Simulation summary

We ran DFT-r2SCAN on a neutral vacancy on the palladium sublattice (site 4 of 5) in Pd14InSb in P4/mmm, tetragonal (32-atom supercell, referenced to the pure elements) and found that its defect formation enthalpy ΔHf is 1.53 eV.
We ran DFT-PBEsol on FePd2Au in P4/mmm, tetragonal and found that its average DOS within approximately ±0.4 eV of the Fermi level is 0.701 states/eV per atom, its electron spin polarization in an energy window around EF is -52.55 % and its max. atomic spin moment ms is 3.078 μB.